1. AuCd-type MoPt, monocrystalline with (001) top facet, current flow in the plane of that facet and normal to [010], zero surface specularity: r²SCAN + a Boltzmann size-effect model (remark: not checked against measurements; its bulk resistivity comes from a calculation that missed its lab check) resistivity at 295 K for a film thickness of 5 nm 21.3 μΩ cm, resistivity at 295 K for a film thickness of 10 nm 18.7 μΩ cm, resistivity at 295 K for a film thickness of 20 nm 17.3 μΩ cm